First-principles data

Within r²SCAN+rVV10, the reaction OctSH → C8H17S* + H* (by S-H scission; OctSH = 1-octanethiol) on amorphous HfO₂ with 6.7×10¹⁴ OH/cm² (lateral cell area: 2.39 nm²) (remark: one patch of a glass that a learned potential made; the product is barely a minimum) is found to have a H–O bond length of the newly formed bond in the product of 1.08 angstrom and a S–Hf bond length of the newly formed bond in the product of 2.70 angstrom. The reaction O-H* + CoCp(CO)2 → O-Co(CO)2* + CpH (CoCp(CO)2 = dicarbonyl(cyclopentadienyl)cobalt) at a full inhibitor layer of acetic acid (bound by AcOH + OH* → C2H3O2* + H2O; 3.4 per nm²), less one molecule per cell, on amorphous SiO₂ with 4.1×10¹⁴ OH/cm² (lateral cell area: 1.45 nm²) was studied in HSE06-D3(BJ)//r²SCAN+rVV10 (remark: not checked against measurements; one patch of a glass that a learned potential made; the slab has a lower form), where its E_TS − E(separated reactants) equals 1.64 eV, its reaction barrier from the adsorbed state equals 2.32 eV, its transition-state energy difference between the inhibited and uninhibited surfaces (inhibited − uninhibited, each at its best site) equals 0.60 eV, its reaction energy to the adsorbed products, relative to the separated reactants equals 0.81 eV and its ΔE, separated reactants → separated products equals 1.25 eV. The reaction Ru(tmm)(CO)3 → Ru(tmm)(CO)2* + CO* (Ru(tmm)(CO)3 = tricarbonyl(trimethylenemethane)ruthenium) at a full inhibitor layer of diethyl sulfide (bound by Et2S → C2H5S* + C2H5*; 2.2 per nm²), less one molecule per cell, on clean TiN(100) (1.78 nm² supercell, gas pressure 10 Pa) was studied in transition-state theory on optB88-vdW//r²SCAN+rVV10 (remark: not checked against measurements; from a constrained structure, not a true saddle; with estimated vibrations), where its Arrhenius E_a of the reaction from the adsorbed state at 250 °C equals 0.64 eV, its log10 of the surface reaction rate constant relative to the adsorbed state, k in s⁻¹, T = 250 °C equals 6.9, its common logarithm of the rate coefficient for the reverse process (per second) at 250 °C equals 7.6 and its log10 of the one-way (forward) rate per site in s⁻¹ at 250 °C, with no reverse reaction equals 3.0.